Ti2SiGeO8 (Imm2), constrained to the Sn2SiGeO8 lattice by HSE03 -> computed band gap 2.67 eV
GeSe, ultrathin sheet, uniaxially strained by +3% along a shortest lattice vector by HSE06 (remark: doubtful: the k-points may have missed a band edge, or a crossing of bands) -> computed band gap 1.26 eV